Calculated properties

lanthanum magnesium nickel arsenide (La₂MgNi₃As₄) (P4̄m2)
functional: DFT (r2SCAN)
ωp: 2.69 eV
square root of the mean-square Fermi velocity: 3.62 ×10⁵ m/s
figure of merit ρ0λ: 27.7 ×10⁻¹⁶ Ω m²
minimum plasma frequency: 2.21 eV
largest intraband plasma frequency: 2.90 eV
resistivity scaling figure of merit ρλ for the best axis: 24.5 ×10⁻¹⁶ Ω m²

potassium cerium fluoride (K₃CeF₈) (Pm3̄m)
functional: DFT (r2SCAN)
ωp: 0.59 eV
square root of the mean-square Fermi velocity: 0.57 ×10⁵ m/s
figure of merit ρ0λ: 86.5 ×10⁻¹⁶ Ω m²
spin polarization of the current: -100 %

bismuth copper selenide (BiCu₂Se₃) (Cc)
functional: r2SCAN+rVV10
ωp: 2.41 eV
square root of the mean-square Fermi velocity: 2.83 ×10⁵ m/s
figure of merit ρ0λ: 26.2 ×10⁻¹⁶ Ω m²
minimum plasma frequency: 2.29 eV
largest intraband plasma frequency: 2.64 eV
resistivity scaling figure of merit ρλ for the best axis: 23.3 ×10⁻¹⁶ Ω m²

Ca-Sc-Zr-Ir compound CaScZrIr₂ (I4̄m2)
functional: DFT (r2SCAN)
ωp: 3.77 eV
square root of the mean-square Fermi velocity: 4.92 ×10⁵ m/s
figure of merit ρ0λ: 17.6 ×10⁻¹⁶ Ω m²
minimum plasma frequency: 3.02 eV
largest intraband plasma frequency: 4.94 eV
resistivity scaling figure of merit ρλ for the best axis: 10.3 ×10⁻¹⁶ Ω m²

Y₆Ge₂PS₃ (C2/m)
functional: DFT (r2SCAN)
ωp: 3.24 eV
square root of the mean-square Fermi velocity: 7.21 ×10⁵ m/s
figure of merit ρ0λ: 34.2 ×10⁻¹⁶ Ω m²
minimum plasma frequency: 3.04 eV
largest intraband plasma frequency: 3.37 eV
resistivity scaling figure of merit ρλ for the best axis: 30.8 ×10⁻¹⁶ Ω m²

ordered Hf₀.₅Zr₂.₅Zn₂ (P4/mmm)
functional: DFT (r2SCAN)
ωp: 2.75 eV
square root of the mean-square Fermi velocity: 3.15 ×10⁵ m/s
figure of merit ρ0λ: 22.3 ×10⁻¹⁶ Ω m²
minimum plasma frequency: 1.16 eV
largest intraband plasma frequency: 3.27 eV
resistivity scaling figure of merit ρλ for the best axis: 16.2 ×10⁻¹⁶ Ω m²

Au14ZnGa (Cmmm)
functional: DFT (r2SCAN)
ωp: 7.00 eV
square root of the mean-square Fermi velocity: 10.4 ×10⁵ m/s
figure of merit ρ0λ: 10.8 ×10⁻¹⁶ Ω m²
minimum plasma frequency: 6.90 eV
largest intraband plasma frequency: 7.16 eV
resistivity scaling figure of merit ρλ for the best axis: 10.4 ×10⁻¹⁶ Ω m²

Ca-Cu-Ga compound Ca₃Cu₄Ga₂ (C2/m)
functional: DFT (r2SCAN)
ωp: 3.93 eV
square root of the mean-square Fermi velocity: 5.12 ×10⁵ m/s
figure of merit ρ0λ: 18.8 ×10⁻¹⁶ Ω m²
minimum plasma frequency: 2.25 eV
largest intraband plasma frequency: 5.08 eV
resistivity scaling figure of merit ρλ for the best axis: 12.7 ×10⁻¹⁶ Ω m²

TaNb14Mo (P4/mmm)
functional: DFT (r2SCAN)
ωp: 7.58 eV
square root of the mean-square Fermi velocity: 5.45 ×10⁵ m/s
figure of merit ρ0λ: 5.07 ×10⁻¹⁶ Ω m²
minimum plasma frequency: 7.54 eV
largest intraband plasma frequency: 7.59 eV
resistivity scaling figure of merit ρλ for the best axis: 5.05 ×10⁻¹⁶ Ω m²

niobium nickel silicide (Nb₂NiSi₂) (C2/m)
functional: DFT (r2SCAN)
ωp: 2.10 eV
square root of the mean-square Fermi velocity: 3.94 ×10⁵ m/s
figure of merit ρ0λ: 45.2 ×10⁻¹⁶ Ω m²
minimum plasma frequency: 2.01 eV
largest intraband plasma frequency: 2.21 eV
resistivity scaling figure of merit ρλ for the best axis: 42.9 ×10⁻¹⁶ Ω m²

lanthanum cobalt copper arsenide (La₂CoCu₃As₄) (P4̄m2)
functional: DFT (r2SCAN)
ωp: 3.23 eV
square root of the mean-square Fermi velocity: 4.48 ×10⁵ m/s
figure of merit ρ0λ: 28.0 ×10⁻¹⁶ Ω m²
minimum plasma frequency: 1.16 eV
largest intraband plasma frequency: 3.87 eV
resistivity scaling figure of merit ρλ for the best axis: 20.4 ×10⁻¹⁶ Ω m²

Mn2RhPd9 (P4/mmm)
functional: DFT (r2SCAN)
ωp: 5.17 eV
square root of the mean-square Fermi velocity: 4.36 ×10⁵ m/s
figure of merit ρ0λ: 10.6 ×10⁻¹⁶ Ω m²
minimum plasma frequency: 4.68 eV
largest intraband plasma frequency: 5.40 eV
resistivity scaling figure of merit ρλ for the best axis: 9.33 ×10⁻¹⁶ Ω m²